Formula; Symmetry; Case; Functional; Result
iridium molybdenum oxide Ir2MoO6; P4_2/mnm, #136; -; DFT-r2SCAN; total magnetic moment per atom 0.00 μB/atom
silver titanium vanadium oxide AgTiVO5; Pnma, #62; -; DFT-r2SCAN; volume 13.2 Å³/atom
zinc titanium telluride Zn2TiTe4; P3, #143; spin polarisation off; r2SCAN+rVV10; formation energy -0.55 eV per atom
tungsten rhenium silicide W2ReSi; P4_2/mmc, #131; -; DFT-r2SCAN; "theoretical density 16.56 g/cm³; energy relative to the most stable decomposition products 182 meV atom⁻¹; E_coh per atom 7.03 eV per atom; D(EF) 0.46 per eV per atom"